Q: What does LC-ωPBE-D3(BJ)/SMD//B3LYP-D4 give for the aqueous cleavage of the Si-O bond of Si(OH)2-O in the ring Si(OH)2O(SiH2O)3 (a cluster model of SiO2) by F⁻ (extra explicit waters: 3, etchant: 1 M, mechanism: associative) (remark: this method missed its lab check)?
A: The free energy of the pre-reaction complex with respect to the isolated reactants at 25 °C is 21.1 kJ/mol, the ΔG of TS1 for Si-F bond formation at 25 °C with respect to the separate reactants is 39.6 kJ/mol, the Gibbs free energy change for forming the intermediate adduct from the separated reactants at 25 °C is 34.3 kJ/mol, the ΔG of TS2 vs. separated reactants (Si–O cleavage, 25 °C) is 68.9 kJ/mol and the Gibbs free energy of the product complex relative to the separated reactants at 25 °C is 38.9 kJ/mol.

Q: What does PBEsol on rescaled r2SCAN geometries give for the Mg-F pair (Mg on Cu's site and F on Cu's site) in Cu [Fm-3m] (108-site supercell, 4.25 Å apart, on lattice sites 4.37 Å apart, sharing 2 host neighbours) (remark: the same calculation in r2SCAN missed its lab check on indium's pairs in Cu and Ag)?
A: The pair binding energy (positive when binding is favorable) is 0.004 eV.

Task: estimate the transition-state theory on PBE0-D3(BJ) result for the gas-phase reaction SnCl3(NiPr2) → SnCl3(NHiPr) + propene (remark: not checked against measurements).
Answer: log10[k∞(200 °C)/s⁻¹] -15.2, log10[k∞(300 °C)/s⁻¹] -10.2 and log10[k∞(400 °C)/s⁻¹] -6.7

Task: estimate the r²SCAN result for S substituting for Ti at the coincidence interface of C54 TiSi2(001) with bcc Ta(110) (solute coverage of one atom per 1.18 nm², 6 surface cells matched to 15, twisted by 10.7°, Ta under 1.6% and 0.2% strain, shortest axis taken as a and longest as c) (remark: this method missed its lab check; an idealized interface, with no sites tried inside the Ta; the conductor would break within itself first).
Answer: Rice-Wang embrittlement energy per solute atom, signed negative for embrittlers and positive for cohesion enhancers, solute ending up on the Ta fracture surface -3.52 eV and change in the Griffith work of interfacial separation due to the solute (solute on the Ta fracture surface) -0.48 J/m²

Q: What does HSE give for B on Si's site next to O on N's site in β-Si3N4 [P63/m] (in its lowest form at each charge) (remark: not checked against measurements)?
A: The ΔE^f (q = 0, hydrostatic, ΔV/V0 = -1.5%) is -110 meV, the ΔE^f (q = 0, hydrostatic, ΔV/V0 = +1.5%) is 98 meV, the change in defect formation energy at -2% biaxial strain in the (001) plane for charge state 0 is -90 meV, the change in defect formation energy at +2% biaxial strain in the (001) plane for charge state 0 is -30 meV, the formation energy at -1% strain under [100] uniaxial stress relative to the unstrained crystal, charge state 0, energetically most favourable orientation is -76 meV and the formation energy at +1% strain under [100] uniaxial stress relative to the unstrained crystal, charge state 0, energetically most favourable orientation is -50 meV.

Q: What does ωB97M-V/SMD//B3LYP-D4 give for the aqueous reaction HCl + Y(OH)2(OSi(OH)3)(H2O) → Si(OH)4 + YCl(OH)2(H2O) (undissociated molecules at 1 mol/L in pure water, no explicit solvent) (remark: checked against only a few measurements)?
A: The Gibbs free energy of reaction at 25 °C is -60.7 kJ/mol and the electronic energy difference ΔEel (products minus reactants) is -45.0 kJ/mol.

Task: estimate the r2SCAN+rVV10 result for SiH2Cl2 adsorbed on GaN(0001), with OH on three in four of the top Ga atoms and H2O on the rest (coverage 0.95 per nm², reacted: split into SiOH3Cl (with OH from the surface, unbound) and Cl (on Ga), 1 Si-Cl bond opened) (remark: not checked against measurements; the slab has an unscreened polarization field; the surface is metastable, as it has a lower form; other products may be lower).
Answer: reactive adsorption energy relative to the gas-phase molecule (negative = exothermic) -1.18 eV

Q: What does HSE give for tetragonal (P42/nmc) ZrO2 doped with Si on 3.12% of the cation sites, plus uncompensated vacancies on 1.56% of the O sites (zero pressure, one Zr31SiO63 SQS) (remark: not checked against measurements)?
A: The computed energy gap (counting any defect levels) is 2.20 eV.

Q: What does LAK on r2SCAN geometries give for an O atom (bonded to 3 Ga; 2.59 Å from the defect) at an O vacancy (charge 0; the missing O was bonded to 3 Ga; nearest metals Ga at 1.5 Å, Ga at 1.7 Å, Ga at 2.2 Å, Ga at 3.3 Å and Ga at 3.5 Å) in Ga2O3 (amorphous) (remark: such values missed their lab check; a learned potential made the glass)?
A: The ¹⁷O quadrupolar coupling constant C_Q is 5.29 MHz.

Task: estimate the RPBE-D3//r2SCAN+rVV10 result for PCl3 on hydroxylated α-quartz SiO2(0001) with 9.7 geminal (Q2) silanols per nm² (non-dissociative adsorption, θ = 0.70 nm⁻²) (remark: the same calculation in r2SCAN+rVV10 missed its lab check).
Answer: adsorption energy, negative when adsorption is favourable -0.29 eV

Task: estimate the B2GP-PLYP-D3(BJ)//ωB97X-D3(BJ) result for cleavage of the CHFBr–Br bond in gas-phase CHFBr2 (remark: not checked against measurements).
Answer: dissociation energy at 0 K 2.69 eV

Task: estimate the ωB97M-V//ωB97X-D3(BJ) result for gaseous Ti(CH3NCH2)(N(CH3)2)3.
Answer: ground-state spin multiplicity 2

Task: estimate the r2SCAN+rVV10 result for a free-standing HfO2 slab (parent phase: polar orthorhombic Pca21, orientation: (111), cation layers: 5) (polar c axis, coverage of 1 NH3 per 45 Å² on each face) (remark: not checked against measurements).
Answer: interplanar spacing of cation planes 1 and 2, indexed from the surface the polarization points toward 2.933 Å, interplanar spacing of cation planes 2 and 3, indexed from the surface the polarization points toward 2.959 Å, interplanar spacing of cation planes 3 and 4, indexed from the surface the polarization points toward 2.961 Å and interplanar spacing of cation planes 4 and 5, indexed from the surface the polarization points toward 2.947 Å

Q: What does rev-vdW-DF2 give for splitting of CH3OH* into CH3* + OH* on the mixed cobalt/silicon-terminated CoSi(100) surface?
A: The carbon-oxygen distance in the activated complex (bond being broken) is 2.10 Å, the imaginary frequency of the transition state (magnitude, rigid slab) is 388 cm⁻¹, the Bader charge on the adsorbate in the transition state (net) is -0.48 e and the zero-point energy contribution to the forward activation barrier is -0.16 eV.

Q: What does PBE0-D3(BJ)//ωB97X-D3(BJ) give for the dipolar dissociation (DD) channel e⁻ + Ta(SiH3)Cl4 → Cl⁻ + [Ta(SiH3)Cl3]⁺ + e⁻ (gas phase) (remark: not checked against measurements)?
A: The 0 K thermochemical threshold energy is 7.47 eV.

Task: estimate the transition-state theory on optB88-vdW//r2SCAN+rVV10 result for the reaction [C2H3O2]* + HfCl4 → Cl* + [C2H3O2]HfCl3* at a full inhibitor layer of acetic acid (bound by AcOH + OH* → C2H3O2* + H2O; 3.8 per nm²) on Ru(0001) surface covered by disordered RuO2 with 3.8 OH/nm² (Ru native-oxide model) (cell footprint 1.57 nm², gas pressure set to 10 Pa) (remark: not checked against measurements; from a constrained structure, not a true saddle; its electronic state is in doubt; one patch of a glass that a learned potential made; other bonds change too; the product can fall back, so it assumes a further step that takes 1 s; with estimated vibrations).
Answer: log10(r_net / s⁻¹) per site at 150 °C, competing reactions neglected -21.2, log10(r_net / s⁻¹) per site at 250 °C, competing reactions neglected -17.2 and log10(r_net / s⁻¹) per site at 350 °C, competing reactions neglected -14.8